Simulation summary

Formula & Symmetry & Case & Functional & Surface energy [J/m2] \\
\hline
Ni2ZnAl2 & P-3m1 & (0001) surface, no spin & r2SCAN & 1.79 \\
ZrMoP & P-62m & (20-21) surface & r2SCAN & 2.35 \\
HfRh$_{3}$B (111) surface & Pm$\bar{3}$m, No. 221 & - & r2SCAN & 2.34 \\
LaNi$_{2}$B$_{2}$C (112) surface & I4/mmm, No. 139 & spin polarisation off & r2SCAN & 1.31 \\